Task: estimate the GGA-PBEsol result for BaSc$_2$HfO$_6$ (space group P4/mmm) (in the BaAl$_2$HfO$_6$ lattice) (remark: doubtful).
Answer: harmonic mean of the directional hole effective masses 0.866 m_e

Q: What does rSCAN give for BaPbHf$_2$O$_6$ (space group Amm2)?
A: The harmonic mean of the directional hole effective masses is 1.630 m_e.

Q: What does PBE+D3 give for ordered CdS$_{0.8}$Se$_{0.2}$ (space group R3m)?
A: The harmonic mean of the directional hole effective masses is 0.320 m_e.

Task: estimate the r²SCAN result for Zn$_2$SnGeO$_6$ (space group C2/m) (+2% [001] uniaxial strain) (remark: doubtful).
Answer: harmonic mean of the directional hole effective masses 1.437 m_e